Computed values

## chalcopyrite CuInSe2 in I-42d, (110) surface, 8.2 Å film
DFT-PBEsol results
average nearest-neighbor distance: 2.404 angstrom
separation of the film's two opposite outermost atomic planes: 6.654 angstrom
minimum interatomic distance: 2.308 angstrom

## PtNiAl2 in Pmmm, (110) facet, 6.4 Å film
DFT (r2SCAN) results
remark: doubtful
N(E) within ~0.2 eV of E_F: 0.484 states/eV per atom

## In2GaAlO6 in P1, neutral vacant In site (Va_In) (6-fold site), 30-atom cell
DFT-PBE results
total magnetic moment per cell: 0.987 μB
maximum site-projected spin moment: 0.358 μB

## TeO2 in P43212, (001) surface, 5.6 Å film
DFT-PBEsol results
electron affinity χ: 4.8 eV

## LiGeTaO5 in C2/c, Co substituting for Li, 1 in 4
DFT-PBEsol results
total magnetic moment per cell: 2 μB
maximum site-projected spin moment: 1.981 μB

## NbSi2C3 in P3m1
BLYP results
remark: doubtful
N(E) within ~0.4 eV of E_F: 0.381 states/eV per atom

## B2NP in R3m, (11-20) facet, 8.7 Å film
DFT (LDA) results
ionization potential (IP): 5.0 eV

## ordered SnSe1.25S0.75 in Cm
mBJ results
electron effective mass: 0.41 m₀